crystal, symmetry, system, functional, remark, work function [eV]
AuGa, No. 62, "(110) face, 7.8 Å film", r2SCAN, -, 4.39
trititanium aluminide, No. 139, "(100) face, 3.9 Å film", r2SCAN, -, 3.61
CsReCl6, No. 148, "(11-20) face, 9.3 Å film", PBEsol, -, 5.98
YWN2, Pnma, "(001) surface, 15.6 Å film", r²SCAN+D3(BJ)-ATM, doubtful, 4.29
RuNi2Cu2, No. 166, "(11-20) face, 6.4 Å film", rMS-RPBEl, doubtful, 4.29
Sc3GaO, Cmcm, "(110) surface, 12.7 Å film", LDA, -, 2.51
MnSi2, I4/mmm, "(001) surface, 14.6 Å film", HISS, doubtful, 4.60
Sr6ZnBi2, No. 189, "(10-10) face, 22.9 Å film", LDA, -, 1.51